DFT results

Q: What does PBEsol give for PdPt2Co3O6 (C2/m) (under 4 GPa)?
A: The density of electronic states g(E) within roughly 0.4 eV on either side of the Fermi level is 0.278 states/eV per atom.